DFT results

Crystal  System  Functional  Remark  Result
a-InGaZnO (In:Ga:Zn = 1:1:2)  O atom (neighbours Zn at 1.87 Å (which has 3 O), Zn at 1.96 Å (4 O), Zn at 1.97 Å (5 O), In at 2.26 Å (5 O); 2.96 Å from the defect) at an O vacancy (charge +2; the missing O was bonded to 1 Ga and 2 Zn; nearest metals Zn at 2.4 Å, Zn at 2.5 Å, Ga at 3.0 Å, Zn at 3.1 Å and Ga at 3.3 Å)  LAK with a full core hole on r2SCAN geometries  such values missed their lab check; a learned potential made the glass  O K-edge absorption onset shift relative to the same atom without the defect -0.66 eV; shift of the intensity-weighted mean energy of the O K-edge absorption vs. the same atom with the defect absent 0.11 eV
Si(111), with one F on each top Si atom  C atom (bonded to H and 2 C; one of 3 alike) of intact adsorbed pyridine, coverage 0.87 per nm²  HSE06 ΔSCF on r2SCAN+rVV10 geometries  an idealized termination; less sure, as electrons probably drifted into a level that the hole pulls down  C 1s core-level binding energy (CLBE, from the surface's pre-adsorption vacuum level, aligned to one measured peak) 292.02 eV